crystal & symmetry & method & field gradient Vzz (K) [×10²¹ V/m²] & field gradient's asymmetry (K) & quadrupole coupling size (K) [MHz] & highest NQR line (K) [MHz] & field gradient Vzz (Ni) [×10²¹ V/m²] & field gradient's asymmetry (Ni) \\
\hline
K₂NiPuO₆ & #139 & r2SCAN+U & -0.43 & 0.00 & 0.624 & 0.312 & 3.89 & 0.00 \\